Computed values

Formula  Space group  System  Functional  Remark  Surface energy σ [J/m²]
silver zirconium chloride (Ag2ZrCl6)  R-3, rhombohedral  (0001) surface plane, d_slab = 11.7 Å  PBEsol  -  0.0
Mg5Rh6Bi intermetallic  Cmmm, orthorhombic  (010) surface plane, d_slab = 6.6 Å  HISS  doubtful: it includes the strain energy of another functional's geometry  1.8
PtGeTe  P2_13, cubic  (001) surface plane, d_slab = 6.3 Å  PET-OMat-S (machine-learned potential)  -  0.6
Zr4CoNi intermetallic  I422, tetragonal  (100) surface plane, d_slab = 9.5 Å  HSE06  doubtful: it includes the strain energy of another functional's geometry  1.8
indium bismuth telluride (In2BiTe)  Cmcm, orthorhombic  (001) surface plane, d_slab = 9.2 Å  HSE06  doubtful: it includes the strain energy of another functional's geometry  0.2
baryte (barium sulphate)  -  (001) surface plane, d_slab = 3.6 Å  MACE-MPA-0 (machine-learned potential)  -  0.4
Ta5WRu4 intermetallic  P4/mmm, tetragonal  (110) surface plane, d_slab = 9.0 Å  PET-OMAD-S (machine-learned potential)  -  2.5
Au5Cu4 intermetallic  I4/mmm, tetragonal  (001) surface plane, d_slab = 7.3 Å  EAM (force field)  -  1.3
CdSnZn2Te4  I-4  (100) surface, 13.0 Å film  LDA  doubtful: it includes the strain energy of another functional's geometry  0.5
Cd3ZnS3Se  Cm  (010) surface, 8.1 Å film  HISS  doubtful: it includes the strain energy of another functional's geometry  0.4
silver(I) selenate  Fddd, orthorhombic  (001) surface plane, d_slab = 12.5 Å  HSE06  -  0.3
Y6PdCu5 intermetallic  Cmmm, orthorhombic  (010) surface plane, d_slab = 21.8 Å  BEEF-vdW  doubtful: it includes the strain energy of another functional's geometry  1.1
titanium monosulphide  P6_3/mmc, hexagonal  (11-20) surface plane, d_slab = 4.8 Å  AM05  doubtful: it includes the strain energy of another functional's geometry  1.4
cobalt indium oxide (Co3In2O8)  C2/m, monoclinic  (110) surface plane, d_slab = 9.9 Å  HSE06  doubtful: it includes the strain energy of another functional's geometry  1.1
BaPd2Ga  R-3m  (10-10) surface, 7.6 Å film  SevenNet-0 (machine-learned potential)  -  0.8
Sr2PdGa3 intermetallic  P-6m2, hexagonal  (11-20) surface plane, d_slab = 4.3 Å  r2SCAN-L  doubtful: it includes the strain energy of another functional's geometry  0.8
SrPdAl3  I4mm  (100) surface, 8.7 Å film  MACE-MPA-0 (machine-learned potential)  -  1.0
magnesium scandium boride (MgSc2B6)  P6/mmm, hexagonal  (10-10) surface plane, d_slab = 14.0 Å  HSEsol  doubtful: it includes the strain energy of another functional's geometry  3.3
Ta8Ni intermetallic  I4/mmm, tetragonal  (110) surface plane, d_slab = 20.2 Å  PET-OMat-S (machine-learned potential)  -  2.5
Ti2Pd2Sn intermetallic  R-3m, rhombohedral  (10-11) surface plane, d_slab = 7.4 Å  HSE06  doubtful: it includes the strain energy of another functional's geometry  1.7
CoPd intermetallic  P-3m1, trigonal  (10-10) surface plane, d_slab = 6.8 Å  r2SCAN  -  1.8
palladium gallium telluride (Pd8GaTe2)  P-1, triclinic  (010) surface plane, d_slab = 12.0 Å  rev-vdW-DF2  doubtful: it includes the strain energy of another functional's geometry  1.0
D022 niobium trialuminide  I4/mmm, tetragonal  (100) surface plane, d_slab = 9.6 Å  HSE06  doubtful: it includes the strain energy of another functional's geometry  2.2
Sn2MnTe4  C2/m  (100) surface, 6.8 Å film  PBEsol  -  0.4